Simulation summary

Formula; Symmetry; Method; Average volume per atom [A^3/atom]
Ba2RuO6; P-1; r²SCAN; 16.5